| Crystal | Symmetry | System | Theory | Remark | Result |
|---|---|---|---|---|---|
| Pd5PtGe3 | Amm2 | - | PET-OMat-S (machine-learned potential) | - | formation energy from the elements -0.5 eV atom⁻¹ |
| CuCd2GaS4 | Cm | neutral cadmium antisite on the gallium site (Cd_Ga), 32-atom cell | PBEsol | doubtful | total magnetization of the cell 0.167 μB; maximum site-projected spin moment 0.041 μB |
| TiAl | Pmma | zirconium replacing titanium (Zr_Ti) (next to 6 Al and 6 Ti), 1 in 16 | r2SCAN | - | N(E) within ~0.4 eV of EF 0.925 states/eV per atom |
| CuInSiTe4 | I-4 | sulfur replacing tellurium (S_Te), 1 in 20 | HSE06 | - | substitution energy -0.5 eV |
| H-type La2Si2O7 | - | lutetium replacing lanthanum (Lu_La) (site 1 of 4), 1 in 8 | r2SCAN | - | substitution energy 0.9 eV |
| Mg5PdIn | P4/mmm | silver replacing indium (Ag_In), 1 in 4 | r2SCAN | - | N(E) within ~0.4 eV of EF 0.359 states/eV per atom |
| Ca2Ir4ZnGa3 | P-4m2 | neutral hydrogen interstitial (H_i), 40-atom cell | PBEsol | - | N(E) within ~0.4 eV of EF 0.391 states/eV per atom |
| Co8Mn3AlGa4 | Pm-3m | - | SevenNet-0 (machine-learned potential) | - | bulk modulus B 189 GPa |